{"compound": "α-cristobalite SiO2 (101) with silanol number αOH = 4.9 nm⁻² (single silanols)", "system": "C atom (in C7H17HfN2O2; bonded to 3 H and N; one of 2 alike) of the adsorbed product of the step O-Hf(NEtMe)3* + HCOOH → O-Hf(NEtMe)2(O2CH)* + HNEtMe (earlier: Hf(NEtMe)4 binds at O-H and loses NEtMe as HNEtMe), adsorbed at an areal density of 0.61/nm²", "method": "PBEsol ΔSCF on r²SCAN+rVV10 geometries", "remark": "its lab check passed, but had no case like this; the product may have lower forms", "C 1s BE (vs. E_vac of the adsorbate-free surface, one-point calibration to experiment) [eV]": 290.74}